When a C atom (bonded to 3 H and Si, and to Hf of the surface) of intact adsorbed SiMe3(NHSiMe3) on clean monoclinic HfO2(001) surface (adsorption density 0.95 nm⁻²) is calculated with r²SCAN on r²SCAN+rVV10 geometries (remark: the surface is metastable, as it has a lower form; at best metastable, as a reacted form is lower; a bond of the surface opens), the ground-state Bader charge of C is -0.83 e, the Bader charge of C with the core hole (hole charge included) is -1.46 e and the Bader electron gain ΔN of the adsorbate in response to core ionization (overestimates the transferred charge) is 0.14.